formula  space group  theory  remark  mixing enthalpy with respect to Cmcm BaLuCuS3 and Cmcm BaLuAgS3 [meV per atom]
Ag1 Ba2 Cu1 Lu2 S6  Amm2, no. 38  MS0  doubtful: it includes the strain energy of another functional's geometry  1.188